RbCdIrCl₆ (No. 149), (112̄0)-oriented surface, film 6.5 angstroms in thickness; r2SCAN; electron affinity: 5.30 eV